Computed values

formula	theory	remark	ΔE_ads at the bottom of the step, from the free atom (negative for exothermic adsorption) [eV]
one adsorbed Ir atom at an A-type step (square microfacet) of Ir(111) with an alternating Ir–In step edge	RPBE	the same calculation in r2SCAN+rVV10 missed its lab check on metal adatoms; the adatom is metastable, as it's lower once it enters or rearranges the surface; the added element's arrangement is assumed	-5.943
a single Ru adatom at a close-packed step of Mo(110)	GGA-PBEsol	the same calculation in r2SCAN+rVV10 missed its lab check on metal adatoms	-7.530
a single Cu adatom at a close-packed step, with Ru in every second site of its edge, of Cu(100)	GGA-PBEsol	the same calculation in r2SCAN+rVV10 missed its lab check on metal adatoms; the added element's arrangement is assumed	-3.918
single Cu adatom at a densely packed step edge of Rh(100)	RPBE	the same calculation in r2SCAN+rVV10 missed its lab check on metal adatoms	-3.259
a single Ru adatom at a B step (with a triangular microfacet), with Si in every third site of its edge, of Ru(0001)	RPBE	the same calculation in r2SCAN+rVV10 missed its lab check on metal adatoms; functionals disagree on its spin; the added element's arrangement is assumed	-5.099